compound, symmetry, system, method, remark, result
V3Pd4, P6/mmm, -, PBEsol, -, D(E) averaged from about 0.4 eV below to about 0.4 eV above EF 0.888 states/eV per atom
AuGa2, I4/mmm, at a (001) biaxial strain of -1%, vdW-DF-C09, -, D(E) averaged from about 0.4 eV below to about 0.4 eV above EF 0.285 states/eV per atom
NbWAl6, C2/m, "(010) surface, 3.9 Å film", PBEsol, -, D(E) averaged from about 0.2 eV below to about 0.2 eV above EF 0.929 states/eV per atom
TaNbO5, Cm, -, r2SCAN, doubtful: it relaxed to a cell whose proportions differ from the given one's by over 8%, theoretical Eg 3.26 eV
BaCaIr2N2, P-4m2, "Sr_Ca, sublattice concentration 1/4", SCAN+rVV10, -, D(E) averaged from about 0.4 eV below to about 0.4 eV above EF 0.347 states/eV per atom
Ni2SnSb, Pbcm, "(100) surface, 7.9 Å film", r2SCAN, -, nearest-neighbor distance averaged over all atoms 2.522 Å; distance between the top and bottom atomic planes of the slab 5.960 Å; shortest nearest-neighbor distance 2.480 Å
CoNiZnGe, F-43m, -, PBEsol+DMFT, -, maximum long-time d-shell magnetic moment in the paramagnetic phase 0.382 Bohr magnetons; largest unscreened (instantaneous) d-shell local moment 1.376 Bohr magnetons; mass enhancement m*/m 1.543
NaSrLaF6, P3, -, PBEsol0, -, theoretical largest gap near EF 10.17 eV; theoretical energy of the lowest unoccupied state relative to the highest occupied state 10.17 eV